We ran PBEsol on HSE06 geometries on S on C's site next to Ti on Si's site in 4H-SiC in P63mc (4H polytype, charge +1, spin 1/2, on the quasi-cubic site of C and the quasi-cubic site of Si, about Cs symmetry, nucleus: C with 3 Si at 1.83 to 1.84 Å and 1 Ti at 2.04 Å, 2.04 Å from the atom with the most spin, mean of 2 alike) (remark: not fully relaxed) and found that its isotropic ¹³C hyperfine coupling a is -6.51 MHz, its axial ¹³C hyperfine coupling b (A∥ = a + 2b) is 2.66 MHz and its net spin on the atom (in its Voronoi cell) is 0.031 electrons.
When the type-B ledge (close-packed, with a triangular microfacet as its riser) on the (111)-oriented surface of Ni1 Si2 (fluorite structure, unreconstructed, single-layer step) is calculated with r2SCAN+rVV10 on rescaled PBEsol geometries (remark: not checked against measurements; not converged with the slab's thickness or the k-mesh; not resolved from the numerical error), the step-step repulsion coefficient A (in an energy per length of A/w² for terraces of width w) is 259 meV Å.